{"formula": "initially bare Si(111), with adatoms and rest atoms (2×2), after adsorbing 3.9 F per nm²", "case": "1.53 nm² cell", "xc": "r2SCAN+rVV10", "remark": "from a provisional projection", "mean ICOHP per F–Si bond, added F with 1 Si neighbours [eV]": -7.96, "mean BO(F–Si) by ICOBI, added F bonded to 1 Si": 0.65}